Calculated properties

Crystal & Space group & Theory & Remark & Mixing enthalpy with respect to C2/m PtTa$_{2}$Te$_{6}$ and C2/m SnTa$_{2}$Te$_{6}$ [meV atom⁻¹] \\
\hline
tin platinum tantalum telluride SnPtTa$_{4}$Te$_{12}$ & #2 & vdW-DF-C09 & doubtful: it includes the strain energy of another functional's geometry & 7.983 \\